beta-Ga₂O₃ (C2/m, no. 12), Cr dopant on a Ga site (Cr_{Ga}), charge +1, spin 1, on the Ga site with 6 O at a mean 2.00 Å, about Cs symmetry, nucleus: Cr with 6 O at 1.85 to 2.02 Å, part of the defect and with the most spin by PBEsol on HSE06 geometries (remark: transition-metal guests' couplings missed their lab check; the orbital term is left out, and may be large) => isotropic ⁵³Cr hyperfine coupling a 27.4 MHz, axial ⁵³Cr hyperfine coupling b (A∥ = a + 2b) -8.84 MHz